- diamond cubic Si, interstitial iridium, charge 0, spin 1/2, about Cs symmetry, nucleus: Si with 4 Si at 2.33 to 2.37 Å, 2.33 Å from the atom with the most spin: r2SCAN on HSE06 geometries net spin on the atom (in its Voronoi cell) 0.007 electrons
- 4H-SiC, substitutional copper impurity at the silicon site, 4H polytype, charge +1, spin 1, on the hexagonal site of Si, about C1 symmetry, nucleus: C with 3 Si at 1.87 Å and 1 Cu at 2.02 Å, with the most spin, mean of 2 alike: r2SCAN on HSE06 geometries net spin on the atom (in its Voronoi cell) 0.372 electrons
- β-Si<sub>3</sub>N<sub>4</sub>, interstitial gold, charge -2, spin 1/2, about Cs symmetry, nucleus: Si with 4 N at 1.78 to 1.89 Å and 1 Si at 2.47 Å, with the most spin, mean of 2 alike: HSE06 (remark: this charge is never the stable one) net spin on the atom (in its Voronoi cell) 0.225 electrons, net s spin on the atom (in its PAW sphere) 0.023 electrons, net p spin on the atom (in its PAW sphere) 0.058 electrons, net d spin on the atom (in its PAW sphere) 0.031 electrons